Simulation summary

| crystal | space group | functional | remark | ΔEf [eV/atom] |
|---|---|---|---|---|
| RhCu5 | C2/m | r²SCAN | - | 0.0 |
| SrMg2CrN4 | Pmn2_1 | MS-PBEl | doubtful: it includes the strain energy of another functional's geometry | -0.6 |
| D022 TaNi3 | I4/mmm | r²SCAN+rVV10 | - | -0.3 |
| Sc7Hf2 | P-31m | r²SCAN+rVV10+SOC | doubtful: it includes the strain energy of another functional's geometry | 0.1 |
| Ta8V3Mo | I4mm | r²SCAN | - | 0.0 |
| TiSn2S2Te2Se2 | C2/m | rev-vdW-DF2 | - | -0.5 |
| ZrTa2Ir2Ga2 | R-3m | GGA-PBEsol | - | -0.5 |
| PdNiTe | Pnma | LDA | doubtful: it includes the strain energy of another functional's geometry | -0.2 |
| AuCu2Zn | Pmm2 | HSE | doubtful: it includes the strain energy of another functional's geometry | -0.1 |
| Zr8Cu2GaPd | P422 | SevenNet-0 (machine-learned potential) | - | -0.3 |
| Mg4Pd5Bi | P4/mmm | TM | doubtful: it includes the strain energy of another functional's geometry | -0.6 |
| AgSbSe3 | C2/m | PET-OMat-S (machine-learned potential) | - | -0.1 |
| Hf2Rh2In | P4/mbm | GGA-PBEsol | - | -0.7 |
| Mg2Cd4Y3Ag3 | Imm2 | r²SCAN+SOC | doubtful: it includes the strain energy of another functional's geometry | -0.3 |
| HfNbCN | P3m1 | LDA | doubtful: it includes the strain energy of another functional's geometry | -1.4 |
| Cu2HfP2 | P-3m1 | r²SCAN+SOC | doubtful: it includes the strain energy of another functional's geometry | -0.7 |